Simulation summary

At the rev-vdW-DF2 level, the CC(C)CHCHCC adsorbate on Ru(10$\bar{1}$5) shows a nearest surface Ru distance from adsorbate C of 1.98 Å, a r$_{max}$(C–C), adsorbate-internal bonds of 1.48 Å and a C-H bond length of the adsorbed species of 1.10 Å.